{"formula": "Hf₂ZrO₃", "sg": "P6̄2m", "xc": "DFT (r2SCAN)", "density [g/cm³]": 10.89, "energy above competing phases [meV/atom]": 44, "cohesive energy [eV/atom]": 7.33}
{"formula": "mercury telluride", "sg": "P4₂/mnm", "case": "start: r²SCAN", "xc": "G0W0's levels and their symmetry (from r2SCAN, with HSE06's spin-orbit coupling)", "margin of the class by G0W0 [eV]": 0.07, "inversion energy by G0W0 (negative if inverted) [eV]": -0.44}
{"formula": "IrV(BO₃)₂", "sg": "R3̄", "xc": "r2SCAN+U", "shear modulus [GPa]": 101, "Young's modulus [GPa]": 263}
{"formula": "CuTaO₃", "sg": "R3̄c", "case": "temperature: 300", "xc": "Boltzmann equation in the hybrid HSE06", "mean lattice thermal conductivity in HSE06 at 300 K [W/(m K)]": 5.46, "lattice thermal conductivity in its worst direction at 300 K by the Boltzmann equation in HSE06 [W/(m K)]": 5.10, "ratio of the best direction's lattice thermal conductivity to the worst's at 300 K by the Boltzmann equation in HSE06": 1.21, "mean width of the phonons, as a share of their frequency, in HSE06 at 300 K [%]": 4.3, "share of the lattice thermal conductivity that is tunnelling between modes at 300 K by the Boltzmann equation in HSE06 [%]": 11.11}
{"formula": "InGaAsP", "sg": "R3m", "xc": "r2SCAN+rVV10", "formation energy [eV/atom]": -0.3}
{"formula": "Pb₄Bi₃(0001) surface", "sg": "P6₃/m", "xc": "r2SCAN+rVV10", "work function [eV]": 3.7}
{"formula": "BaSn₂S₂(011̄2) surface", "sg": "P3̄m1", "xc": "r2SCAN+rVV10", "ionization energy [eV]": 4.2}
{"formula": "ScTeS", "sg": "C2/m", "xc": "DFT (r2SCAN)", "states at Fermi level [per eV per atom]": 0.11}
{"formula": "Sc₄ZrN₅", "sg": "I4/m", "xc": "DFT (r2SCAN)", "net magnetic moment [μB/atom]": 0.0}
{"formula": "HgTaO₃", "sg": "P4₁2₁2", "xc": "DFT (r2SCAN)", "bulk modulus [GPa]": 118}
{"formula": "BaMg3GeN4", "sg": "Cm", "xc": "DFT (r2SCAN)", "remark": "without LO-TO splitting", "highest zone-center phonon frequency [cm-1]": 739}
{"formula": "YInN₂", "sg": "Pna2₁", "xc": "DFT (r2SCAN)", "density [g/cm³]": 5.76, "cohesive energy [eV/atom]": 4.93}
{"formula": "RbAg₃Au₂", "sg": "Cmcm", "xc": "DFT (r2SCAN)", "plasma energy in r2SCAN [eV]": 3.82, "phonon-limited resistivity at 77 K by Ziman's formula in r2SCAN [μΩ cm]": 3.22, "Drude lifetime of the electrons at 300 K in r2SCAN [fs]": 23.3, "rise of the phonon-limited resistivity with temperature at 300 K in r2SCAN [% per K]": 0.341, "ratio of the highest to the lowest resistivity by direction": 7.96, "phonon-limited resistivity at 300 K along the best direction [μΩ cm]": 7.23}
{"formula": "TiSnO₄", "sg": "I4₁md", "case": "temperature: 300", "xc": "Boltzmann equation in PET-MAD, on a structure that the potential relaxed and DFT didn't", "mean lattice thermal conductivity at 300 K by the Boltzmann equation in a learned potential [W/(m K)]": 5.36, "lattice thermal conductivity in its best direction at 300 K by the Boltzmann equation in a learned potential [W/(m K)]": 6.13, "lattice thermal conductivity in its worst direction at 300 K by the Boltzmann equation in a learned potential [W/(m K)]": 4.97, "ratio of the best direction's lattice thermal conductivity to the worst's at 300 K by the Boltzmann equation in a learned potential": 1.24, "mean lattice thermal conductivity with one isotope of each element at 300 K by the Boltzmann equation in a learned potential [W/(m K)]": 5.38, "mean width of the phonons, as a share of their frequency, at 300 K by the Boltzmann equation in a learned potential [%]": 4.42}
{"formula": "Fe2Cr3O12", "sg": "Pbcn", "xc": "Boltzmann equation in r2SCAN+U", "share of the lattice thermal conductivity that is tunnelling between modes at 300 K by the Boltzmann equation in r2SCAN+U [%]": 15.00, "mean width of the phonons, as a share of their frequency, at 300 K by the Boltzmann equation in r2SCAN+U [%]": 2.00}
{"formula": "MgPd₃O₆", "sg": "Cmmm", "xc": "hybrid DFT (HSE06)", "volume [Å³/atom]": 11}
{"formula": "CaBi2Te4", "sg": "R-3m", "case": "(0001) surface", "xc": "r2SCAN+rVV10", "surface energy [J/m2]": 0.1}
{"formula": "AlGe8Sb", "sg": "Imm2", "case": "(010) surface", "xc": "r2SCAN+rVV10", "work function [eV]": 4.8}
{"formula": "Ag₃Cu₃Ta₂Te₈", "sg": "R3m", "case": "temperature: 300", "xc": "DFT (r2SCAN)", "lattice thermal conductivity along c at 300 K by the Boltzmann equation in r2SCAN [W/(m K)]": 1.76}
{"formula": "Sr₂PaP₃", "sg": "C2/m", "xc": "r2SCAN+rVV10, under hydrostatic pressure", "bulk modulus under hydrostatic pressure [GPa]": 68}
{"formula": "MnCo₃", "sg": "Cmmm", "xc": "DFT (r2SCAN)", "volume [Å³/atom]": 12}
{"formula": "Sr3PtAs2", "sg": "R-3c", "case": "temperature: 600, bands: hse06, carriers: electrons, doping: 19", "xc": "strained cells' levels (r2SCAN, without spin-orbit coupling)", "electrons' deformation potential [eV]": 1.9}
{"formula": "MnAlSi", "sg": "F222", "xc": "r2SCAN+rVV10", "density [g/cm³]": 4.98, "cohesive energy [eV/atom]": 4.26}
{"formula": "Cu₂TiSe₃", "sg": "Pmmn", "case": "temperature: 600, bands: hse06, carriers: holes, doping: 19", "xc": "AMSET without the carriers' screening of phonons (r2SCAN's bands fitted to HSE06's, with spin-orbit coupling)", "Seebeck coefficient with 10¹⁹ holes per cm³ at 600 K by AMSET [μV/K]": 466}
{"formula": "ErHgSn", "sg": "P6₃mc", "xc": "DFT (r2SCAN)", "volume [Å³/atom]": 24}
{"formula": "TaV₃O₁₀", "sg": "P4/n", "xc": "r2SCAN+rVV10", "lowest optical vibration [cm⁻¹]": 69, "highest vibration at Γ, with the longitudinal shift [cm⁻¹]": 1052}
{"formula": "Ge₄S₅", "sg": "C2/m", "xc": "r2SCAN+rVV10", "net magnetic moment [μB/atom]": 0.0}
{"formula": "PdTi₃O₇", "sg": "P2₁/m", "xc": "hybrid DFT (HSE06)", "volume [Å³/atom]": 14}
{"formula": "TlGeO₃(221) surface", "sg": "Pm3̄m", "xc": "r2SCAN+rVV10", "work function [eV]": 5.3}
{"formula": "YAg3S2Cl2", "sg": "R-3m", "xc": "r2SCAN with the gap of HSE06, with independent particles", "film's extinction coefficient k at 193 nm": 1.46, "film's refractive index n at 193 nm": 2.44}
{"formula": "ScSbSe₃", "sg": "R3m", "xc": "evGW0", "computed band gap [eV]": 1.4}
{"formula": "TiSnF₆", "sg": "C2", "xc": "DFT-PBEsol", "bulk modulus [GPa]": 15}